| Formula | Symmetry | System | Method | Remark | Result |
|---|---|---|---|---|---|
| D019 Zr3Al | - | (0001) slab, 10.0 Å thick | WC | - | density of states within about 0.2 eV of the Fermi energy 1.519 states/eV per atom |
| fcc Ir | - | - | r²SCAN | - | density of states within about 0.2 eV of the Fermi energy 0.906 states/eV per atom; Fermi velocity averaged over the Fermi surface 7.956 10⁵ m/s |
| Hf4ZnSn | C2/m | (010) surface, 7.3 Å film | PBEsol | - | density of states within about 0.2 eV of the Fermi energy 0.906 states/eV per atom |
| Co2PdNi | Pmmm | (110) slab, 8.3 Å thick | PBEsol | - | density of states within about 0.2 eV of the Fermi energy 1.223 states/eV per atom; spin polarisation in the vicinity of the Fermi level -75.65 %; largest atomic spin magnetic moment 1.863 μ_B |
| FeGe2 | I4/mcm | (101) slab, 9.4 Å thick | PBEsol | not the ground state | density of states within about 0.2 eV of the Fermi energy 0.588 states/eV per atom; spin polarisation in the vicinity of the Fermi level -29.92 %; largest atomic spin magnetic moment 1.567 μ_B |
| FePd | R-3m | (11-20) slab, 8.0 Å thick | PBE | - | density of states within about 0.2 eV of the Fermi energy 0.829 states/eV per atom; spin polarisation in the vicinity of the Fermi level -66.61 %; largest atomic spin magnetic moment 2.985 μ_B |
| ordered TiGa0.5Al0.5 | Pmmm | (110) slab, 11.6 Å thick | vdW-DF-cx | - | density of states within about 0.2 eV of the Fermi energy 1.083 states/eV per atom |
| HfSeTe | P3m1 | 2D form, 2 layers thick | PBE+D3(BJ) | - | density of states within about 0.2 eV of the Fermi energy 0.221 states/eV per atom |
| HfVSe4 | C2/m | 2D form, 1-layer slab | rSCAN | - | density of states within about 0.2 eV of the Fermi energy 0.288 states/eV per atom; spin polarisation in the vicinity of the Fermi level 66.64 %; largest atomic spin magnetic moment 1.389 μ_B |
| vulcanite (CuTe) | - | - | PBE+D3(BJ) | - | density of states within about 0.2 eV of the Fermi energy 0.368 states/eV per atom; Fermi velocity averaged over the Fermi surface 6.756 10⁵ m/s |
| AgCuNiSn | F-43m | - | LDA | - | density of states within about 0.2 eV of the Fermi energy 0.412 states/eV per atom; Fermi velocity averaged over the Fermi surface 8.074 10⁵ m/s |
| NbW2MoSi8 | Cmmm | (010) slab, 7.9 Å thick | PBEsol | - | density of states within about 0.2 eV of the Fermi energy 0.524 states/eV per atom |
| tetragonal BaFe2As2 | I4/mmm | - | PBE | doubtful | density of states within about 0.2 eV of the Fermi energy 0.651 states/eV per atom |
| ZrPtGe2 | Pmn2_1 | (100) slab, 4.1 Å thick | MS2 | - | density of states within about 0.2 eV of the Fermi energy 0.505 states/eV per atom |
| PdNiSi2 | Pmn2_1 | (010) slab, 10.7 Å thick | vdW-DF2 | - | density of states within about 0.2 eV of the Fermi energy 0.340 states/eV per atom |
| MnCu2 | P-3m1 | (0001) slab, 12.5 Å thick | PBE | doubtful | density of states within about 0.2 eV of the Fermi energy 1.288 states/eV per atom |
| L12 NiAu3 | Pm-3m | (111) slab, 9.1 Å thick | PBE | doubtful | density of states within about 0.2 eV of the Fermi energy 0.709 states/eV per atom |
| WMo | Cmmm | - | PBE | - | density of states within about 0.2 eV of the Fermi energy 0.535 states/eV per atom |
| TiRuNiAl | P4mm | - | r²SCAN | - | density of states within about 0.2 eV of the Fermi energy 0.324 states/eV per atom; Fermi velocity averaged over the Fermi surface 4.185 10⁵ m/s |
| HfZr2N3 | P-3m1 | (10-10) surface, 5.5 Å film | r²SCAN+rVV10 | - | density of states within about 0.2 eV of the Fermi energy 0.420 states/eV per atom |
| hcp Cu | P6_3/mmc | (0001) slab, 8.2 Å thick | PBEsol | - | density of states within about 0.2 eV of the Fermi energy 0.359 states/eV per atom |
| W2MoSi6 | C2/m | (100) surface, 5.9 Å film | PBE | - | density of states within about 0.2 eV of the Fermi energy 0.491 states/eV per atom |
| C49 TiSi2 | - | - | optB88-vdW | - | density of states within about 0.2 eV of the Fermi energy 0.256 states/eV per atom |
| hcp Sc | - | - | r²SCAN+rVV10 | - | density of states within about 0.2 eV of the Fermi energy 1.900 states/eV per atom; Fermi velocity averaged over the Fermi surface 2.378 10⁵ m/s |